First-principles data

With r²SCAN+rVV10, we obtain for PdAsSe4 [P2/m, monoclinic] an ε_2 at 3 eV excluding the intraband (Drude) term of 17 and an ε_2 at 5 eV excluding the intraband (Drude) term of 7.8.
With r2SCAN, we obtain for Cr9Ru4 [R-3m, rhombohedral] a maximum spin moment within an atomic sphere of 2.15 Bohr magnetons.
With r2SCAN, we obtain for Sr2Pt2Ga [C2/c, monoclinic] a real permittivity ε′ at 633 nm of -1.2 and an imaginary relative permittivity (2nk) at 633 nm of 14.
With r2SCAN, we obtain for HgSc(CO3)2 [P-1, triclinic] an elastic constant C45 of 1.3 GPa, an elastic constant C46 of 3.4 GPa and an elastic constant C56 of -6.7 GPa.
With r²SCAN+rVV10, we obtain for CaCdInCl5 [C2/c, monoclinic] an occupied Cl 3p band centre relative to the VBM of -2.49 eV.
Calculations on Fe2IrPd [Pmmm, orthorhombic] with r2SCAN yield an average net Bader charge per Fe atom of 0.72 e, an average net Bader charge per Ir atom of -0.87 e and an average net Bader charge per Pd atom of -0.57 e.
Calculations on RbSbTe2 [R-3m, rhombohedral] with r²SCAN+rVV10 yield a theoretical lowest direct bandgap of 1.37 eV and a theoretical energy gap including spin-orbit interaction of 0.80 eV.
Calculations on Sr3Au4In [Immm, orthorhombic] with r2SCAN yield an Au 5d orbital occupancy per atom of 9.8, a barycentre of the filled part of the Au 5d band referenced to the Fermi energy of -4.67 eV, an In 5s orbital occupancy per atom of 1.6, a barycentre of the filled part of the In 5s band referenced to the Fermi energy of -5.41 eV, an In 5p orbital occupancy per atom of 2.6 and a barycentre of the filled part of the In 5p band referenced to the Fermi energy of -2.56 eV.
Calculations on Y3Pt4Ga4 [Immm, orthorhombic] with r2SCAN yield a closest Pt–Ga contact distance of 2.56 Å, a closest Y–Pt contact distance of 2.96 Å and a closest Y–Ga contact distance of 3.05 Å.
Calculations on Sr2HgO2Br2 [C2/m, monoclinic] with r2SCAN yield a formation energy from the elements of -2.2 eV atom⁻¹.
Calculations on AgSnSe2 (silver tin diselenide) [P4/mmm, tetragonal] with r2SCAN yield a real permittivity ε′ at 633 nm of 11 and an imaginary relative permittivity (2nk) at 633 nm of 7.4.
Calculations on Na2Si3O7·H2O [P2_1/c, monoclinic] with r2SCAN yield a formation energy from the elements of -2.5 eV atom⁻¹.